{"formula": "clean, distorted cubic TaN(100) surface", "case": "surface Ta atom (bonded to H and 5 N; 0.6 Å below the adsorbate-free surface's top heavy atom; one of 2 alike) beside intact adsorbed SiH4, 0.65 nm⁻² coverage", "xc": "r2SCAN ΔSCF on r2SCAN+rVV10 geometries", "remark": "its lab check passed, but had no case like this; the thin slab distorts; the surface is metastable, as it has a lower form; the slab is probably too thin, so it may be 0.4 eV off; at best metastable, as a reacted form is lower", "core-level Ta 4f7/2 binding-energy shift (relative to the substrate's own line) [eV]": -0.22, "initial-state part of the Ta 4f7/2 shift (relative to the substrate's own line) [eV]": -0.34, "final-state (screening) part of the Ta 4f7/2 shift (relative to the substrate's own line) [eV]": 0.12}